DFT results

Be₂TeO [P4̄m2] | DFT (r2SCAN) (remark: doubtful: the cell and its end members may not have kept one structure) | enthalpy of mixing ΔH_mix from the F4̄3m end members BeTe and BeO 761.1 meV per atom